Computed values

## HfZrO4 in Pc, Fe on Hf's site, polar orthorhombic phase, Hf and Zr in alternate (001) planes, charge -1, spin 5/2, about C1 symmetry, nucleus: O with 1 Hf at 2.02 Å, 1 Fe at 2.07 Å and 1 Zr at 2.12 Å, 2.07 Å from the atom with the most spin
r²SCAN on HSE06 geometries results
remark: in a test radical the isotropic part was over 25% off the all-electron value
isotropic ¹⁷O hyperfine coupling a: -12.5 MHz
axial ¹⁷O hyperfine coupling b (A∥ = a + 2b): -2.81 MHz

## monoclinic HfO2 in P21/c, vacancy of O next to a vacancy of O, charge +1, spin 1/2, on the O site with 4 Hf at a mean 2.20 Å and the O site with 3 Hf at a mean 2.08 Å, about C1 symmetry, nucleus: O with 3 Hf at 2.05 to 2.10 Å, 3.64 Å from the atom with the most spin
PBEsol on HSE06 geometries results
isotropic ¹⁷O hyperfine coupling a: -6.13 MHz
axial ¹⁷O hyperfine coupling b (A∥ = a + 2b): -2.33 MHz
quadrupole coupling eQVzz/h of ¹⁷O: 0.81 MHz
net spin on the atom (in its Voronoi cell): 0.034 electrons

## alpha-aluminium oxide, C_O, charge 0, spin 1, about C2 symmetry, nucleus: O with 4 Al at 1.86 to 1.98 Å, 2.74 Å from the atom with the most spin, mean of 2 alike
DD-PBE0 on HSE06 geometries results
isotropic ¹⁷O hyperfine coupling a: -12.3 MHz
axial ¹⁷O hyperfine coupling b (A∥ = a + 2b): -3.11 MHz
quadrupole coupling eQVzz/h of ¹⁷O: 2.26 MHz
net spin on the atom (in its Voronoi cell): 0.038 electrons

## tetragonal strontium titanium oxide, Mg_Ti, charge -1, spin 1/2, about C1 symmetry, nucleus: O with 1 Ti at 1.82 Å, 1 Mg at 2.03 Å and 3 Sr at 2.61 to 2.83 Å, 2.94 Å from the atom with the most spin
r²SCAN on HSE06 geometries results
remark: this charge is never the stable one; some of the distortion may be the host's own; in a test radical the isotropic part was over 25% off the all-electron value
isotropic ¹⁷O hyperfine coupling a: -6.45 MHz
axial ¹⁷O hyperfine coupling b (A∥ = a + 2b): -5.72 MHz

## hafnium(IV) silicate in I4_1/amd, Vac_Si, charge +1, spin 3/2, about Cs symmetry, nucleus: O with 1 Si at 1.63 Å and 2 Hf at 2.15 to 2.31 Å, 2.19 Å from the atom with the most spin
PBEsol on HSE06 geometries results
remark: this charge is never the stable one; a lower, rearranged state exists; the state is in doubt; the ground state is unsure
isotropic ¹⁷O hyperfine coupling a: -25.6 MHz
axial ¹⁷O hyperfine coupling b (A∥ = a + 2b): -7.19 MHz
net spin on the atom (in its Voronoi cell): 0.136 electrons

## alpha-quartz silicon(IV) oxide, C_Si–Vac_O complex, charge +1, spin 1/2, about C1 symmetry, nucleus: O with 1 C at 1.28 Å and 1 Si at 1.71 Å, 4.05 Å from the atom with the most spin
r²SCAN on HSE06 geometries results
remark: this charge is never the stable one; in a test radical the isotropic part was over 25% off the all-electron value
isotropic ¹⁷O hyperfine coupling a: -4.57 MHz
axial ¹⁷O hyperfine coupling b (A∥ = a + 2b): -0.60 MHz

## indium gallium zinc oxide in P2/m, Au_Ga, Ga and Zn ordered in rows, charge +1, spin 1/2, about Cs symmetry, nucleus: O with 1 Au at 1.98 Å and 3 In at 2.22 to 2.39 Å, 3.1 Å from the atom with the most spin
DFT-HSE06 results
isotropic ¹⁷O hyperfine coupling a: -2.38 MHz
axial ¹⁷O hyperfine coupling b (A∥ = a + 2b): -4.13 MHz
quadrupole coupling eQVzz/h of ¹⁷O: -8.10 MHz
field-gradient asymmetry η: 0.04
net spin on the atom (in its Voronoi cell): 0.011 electrons
net p spin on the atom (in its PAW sphere): 0.011 electrons

## beta-gallia, Cu_Ga, charge 0, spin 1, on the Ga site with 6 O at a mean 2.00 Å, about Cs symmetry, nucleus: O with 3 Ga at 1.87 to 2.08 Å and 1 Cu at 1.98 Å, 1.98 Å from the atom with the most spin
r²SCAN on HSE06 geometries results
remark: in a test radical the isotropic part was over 25% off the all-electron value
isotropic ¹⁷O hyperfine coupling a: -28.0 MHz
axial ¹⁷O hyperfine coupling b (A∥ = a + 2b): -13.5 MHz

## cubic indium sesquioxide, Si_In–O_i complex, charge +2, spin 1/2, on the In site with 6 O at a mean 2.19 Å, about C1 symmetry, nucleus: O with 1 O at 1.32 Å and 1 Si at 1.87 Å, part of the defect and with the most spin
r²SCAN on HSE06 geometries results
remark: in a test radical the isotropic part was over 25% off the all-electron value
isotropic ¹⁷O hyperfine coupling a: -66.1 MHz
axial ¹⁷O hyperfine coupling b (A∥ = a + 2b): -84.7 MHz

## rutile (titanium(IV) oxide), Fe_Ti, charge 0, spin 2, about D2h symmetry, nucleus: O with 1 Fe at 1.87 Å and 2 Ti at 1.94 to 2.07 Å, 1.87 Å from the atom with the most spin, mean of 4 alike
DD-PBE0 on HSE06 geometries results
isotropic ¹⁷O hyperfine coupling a: -4.61 MHz
axial ¹⁷O hyperfine coupling b (A∥ = a + 2b): 3.06 MHz
quadrupole coupling eQVzz/h of ¹⁷O: -4.41 MHz
net spin on the atom (in its Voronoi cell): 0.069 electrons

## wurtzite ZnO in P63mc, Li on Zn's site next to a vacancy of Zn, charge -2, spin 1/2, about C1 symmetry, nucleus: O with 2 Zn at 1.97 Å and 1 Li at 1.98 Å, with the most spin
PBEsol on HSE06 geometries results
isotropic ¹⁷O hyperfine coupling a: -21.3 MHz
axial ¹⁷O hyperfine coupling b (A∥ = a + 2b): -81.2 MHz
quadrupole coupling eQVzz/h of ¹⁷O: -6.93 MHz
net spin on the atom (in its Voronoi cell): 0.569 electrons

## 4H-carborundum in P6_3mc, F_C–O_i complex, 4H polytype, charge 0, spin 1/2, on the quasi-cubic site of C, about Cs symmetry, nucleus: O with 2 Si at 1.64 to 1.65 Å, part of the defect, 2.79 Å from the atom with the most spin
PBEsol on HSE06 geometries results
remark: probably depends on the cell's size
isotropic ¹⁷O hyperfine coupling a: -47.4 MHz
axial ¹⁷O hyperfine coupling b (A∥ = a + 2b): -1.52 MHz
quadrupole coupling eQVzz/h of ¹⁷O: -5.62 MHz
net spin on the atom (in its Voronoi cell): 0.021 electrons